Calculated properties

the reaction Si3H8* → SiH3SiH2SiH2* + H* on Ni/Si-terminated NiSi(111) precovered with 1.3 iPr-amd per nm², 1.54 nm² cell, iPr-amd: N,N'-diisopropylacetamidinate | RPBE//rev-vdW-DF2 (remark: not checked against measurements; an adsorbed state may be short-lived; only a state on top of the layer, and a chemisorbed one may have been missed; it may split as it lands) | reaction energy with each species adsorbed separately -0.14 eV
TiSi<sub>2</sub>(131) surface step SiBr<sub>3</sub>I(ad) → SiBr<sub>3</sub>(ad) + I(ad) (Strukturbericht C54, Si/Ti-terminated, cell edges a < b < c) | optB88-vdW//rev-vdW-DF2 (remark: not checked against measurements; an adsorbate has partly split) | reaction energy with each species adsorbed separately -1.38 eV
SiF<sub>3</sub>I* → SiF<sub>2</sub>I* + F* on Co/Si-terminated CoSi<sub>2</sub>(110) | rev-vdW-DF2 (remark: not checked against measurements) | reaction energy with each species adsorbed separately -0.86 eV
β-Si3N4(0001) with 6.0 NH2 and 6.0 NH per nm², reaction N-InMe2* + N2H4 → N-InMe(NHNH2)* + CH4 (co-reactant's ligand exchange; following N-H* + InMe3 → N-InMe2* + CH4; the grafted In is bonded to one N and two NH2 of the surface), 1.50 nm² cell | r²SCAN+rVV10 (remark: not checked against measurements) | final-state energy with the by-product desorbed, referenced to the isolated reactants -0.54 eV | energy of reaction ΔE<sub>r</sub> at the most favourable site studied (reactants and products both separated) -0.96 eV | E(adsorbed products before desorption) − E(separated reactants) -0.74 eV | ΔE<sub>des</sub> (gaseous product) 0.21 eV
carbon-depositing step CCHCHCHC* → CHCHCHC* + C* on the (100) face of rhodium | RPBE//rev-vdW-DF2 (remark: not checked against measurements) | reaction energy with each species adsorbed separately -0.29 eV
reaction Al(Me-amd)Cl2* → AlCl2* + Me-amd* on Al/Cu-terminated η2-CuAl(001) (axes b < c < a), Me-amd: N,N'-dimethylacetamidinate | rev-vdW-DF2 (remark: this method puts whole depositions too far uphill) | reaction energy with each species adsorbed separately -0.06 eV
Ir(CH<sub>2</sub>CHCH<sub>2</sub>)* → Ir(CH<sub>2</sub>CHCH)* + H* elementary reaction on Si-terminated IrSi ((011) facet, axes b < a < c) with an Si precoverage of 15.3 per nm², 1.57 nm² cell | r²SCAN+rVV10//rev-vdW-DF2 (remark: this method puts whole depositions too far uphill; the surface itself rearranges; an adsorbed state may be short-lived; the layer is metastable) | reaction energy with each species adsorbed separately 0.26 eV
reaction MoI<sub>2</sub>* + H* → MoI* + HI* on Mo/Si-terminated tetragonal MoSi<sub>2</sub>(110) | rev-vdW-DF2 (remark: this method puts whole depositions too far uphill) | reaction energy with each species adsorbed separately 1.85 eV
surface reaction Al(C<sub>2</sub>H<sub>5</sub>)<sub>2</sub>F* → Al(C<sub>2</sub>H<sub>5</sub>)F* + C<sub>2</sub>H<sub>5</sub>* over Al-terminated D0_23-ZrAl<sub>3</sub>(110) | rev-vdW-DF2 (remark: this method puts whole depositions too far uphill) | reaction energy with each species adsorbed separately -0.06 eV
clean Ir(111), reaction F* + SiMe3* → SiMe3F (ligand's removal by a reducing agent's fragment; following SiMe3F → SiMe3* + F*; the grafted Si is bonded to one Ir of the surface), 1.02 nm² cell | RPBE//r²SCAN+rVV10 (remark: not checked against measurements; other bonds change too) | energy change of reaction, final state = separated products -1.49 eV | ΔE<sub>rxn</sub> (adsorbed products, before desorption) -0.34 eV | energy required to desorb the gaseous product -1.15 eV
the reaction H2* → 2 H* on Al/Co-terminated CoAl(110) precovered with 7.7 Cl per nm², 0.91 nm² cell | r²SCAN+rVV10//rev-vdW-DF2 (remark: not checked against measurements; it may split as it lands; the slab's lower magnetic state isn't used) | reaction energy with each species adsorbed separately -1.29 eV
reaction Ni(iPr-dad)* → Ni(CH3CH(CH3)NCHCHNC(CH3)CH3)* + H* on Al-terminated Ni2Al3(10-11), iPr-dad: 1,4-diisopropyl-1,4-diazabutadiene | optB88-vdW//rev-vdW-DF2 (remark: this method puts whole depositions too far uphill) | reaction energy with each species adsorbed separately 0.15 eV
Si(100)-(2×1), with one F on each dimer atom, etch step (*Si)2(*SiF)SiF + Br(g) → (*Si)2SiBrF + *SiF• (Br• breaking the Si-Si dimer bond), 1.18 nm² cell | HSE06-D3(BJ)//r²SCAN+rVV10 with a ωB97M-V cluster correction (remark: not checked against measurements; without the halogen atom's spin-orbit coupling) | energy change from the separated reactants to the product -1.56 eV
the reaction Hf(N(CH3)2)3(NH2)(Cp)* → Hf(N(CH3)2)2(NH2)(Cp)* + N(CH3)2* on Hf/N-terminated HfN(100) | r²SCAN+rVV10//rev-vdW-DF2 (remark: this method puts whole depositions too far uphill) | reaction energy with each species adsorbed separately -0.63 eV
GaF<sub>3</sub>(01-12) slab at its fivefold-coordinated site, ligand transfer F* + AlCl(CH3)2 → Cl* + AlF(CH3)2, which hands Cl to a top Ga atom (originally bonded to 5 F), 2.01 nm² cell | ωB97M-V//r²SCAN+rVV10 (remark: not checked against measurements; the ligand ends on another atom) | ΔE<sub>reaction</sub>, most strongly bound state found to noninteracting products 2.57 eV
dissociation of adsorbed HCHO into adsorbed HCO and H on PF<sub>3</sub>-precovered Ru(0001) (2.9 PF<sub>3</sub> per nm²), 1.02 nm² cell | rev-vdW-DF2 (remark: not checked against measurements) | reaction energy with each species adsorbed separately -0.36 eV